Simulation summary

Q: What does DFT (PBEsol) give for the (100) surface of Pd4Au4Ag (I4/mmm) (12.7 Å film)?
A: The work function is 5.10 eV.

Q: What does DFT-LDA give for a (010) slab of TaNb2 (Cmmm) (20.8 Å thick film)?
A: The work function is 4.84 eV.